Computed values

When CaAl2O4 [P21/m] is calculated with r2SCAN, the highest polar longitudinal frequency is 843 cm-1.
When Ba1 N8 Sr1 V4 [P3̄1m, trigonal] is calculated with r2SCAN, the highest polar longitudinal frequency is 1035 cm-1.
When strontium orthoplumbate (Sr₂PbO₄) [Pbam, orthorhombic] is calculated with r2SCAN, the highest polar longitudinal frequency is 557 cm-1.
When La4N2S3 [Pnnm] is calculated with r2SCAN, the highest polar longitudinal frequency is 535 cm-1.